Computed values

compound	system	method	remark	shortest bond from adsorbate C to surface Si [Å]	C-H bond length within the adsorbate [Å]
CH3 adsorption on the Ru/Si-terminated CsCl-type RuSi(110) surface bearing 13.4 O per nm²	A = 0.97 nm²	rev-vdW-DF2	the surface itself rearranges; the layer rearranges into a lower form than its reference; an adsorbed state may be short-lived; the layer has a lower arrangement that the search missed; may include a further rebuilding of the surface	1.86	1.10